First-principles data

We ran r2SCAN ΔSCF on a Ni interstitial defect in GaAs (gallium arsenide) (charge 0, atom: As with 1 Ni at 2.39 Å and 4 Ga at 2.44 to 2.52 Å, 2.4 Å from the defect) (remark: such values missed their lab check; one k-point can split like atoms by about 0.3 eV) and found that its core-level As 3d binding-energy shift (relative to the perfect crystal) is -0.06 eV, its initial-state part of the As 3d shift (relative to the perfect crystal) is 0.02 eV and its final-state (screening) part of the As 3d shift (relative to the perfect crystal) is -0.08 eV. We ran HSE06 ΔSCF on an As atom (bonded to 1 H at 1.53 Å, 2 Ga at 2.49 to 2.50 Å and 1 In at 2.66 Å; bonded to the added H; 9.7 Å into the In0.5Ga0.5As from the other interface) at interstitial H (charge +1; 9.0 Å into the In0.5Ga0.5As from the interface) in a stack of As-terminated In0.5Ga0.5As(001) capped with Al2O3 (remark: atoms' shifts narrowly missed their lab check; one small model of the interface; the alloy is an ordered stand-in) and found that its core-level As 3d binding-energy shift (relative to the same atom without the defect) is 0.90 eV.